Simulation summary

Task: estimate the DFT-PBEsol result for a triangular 15-atom Rh island on the (111) surface of Rh (Fm-3m, no. 225) (no reconstruction, monatomic height, on regular lattice sites, (6×6) surface cell, bounded by A-type steps with square microfacets).
Answer: energy released on atomic relaxation 0.70 eV, mean intra-island bond length 2.613 Å and average vertical distance above the clean terrace plane 2.10 Å